Calculated properties

Task: estimate the AM05 result for hexagonal ZrAl<sub>2</sub> (space group P6/mmm, No. 191) (-4.5% uniaxial strain along [1-100]) (remark: doubtful).
Answer: strain energy 23.54 meV/atom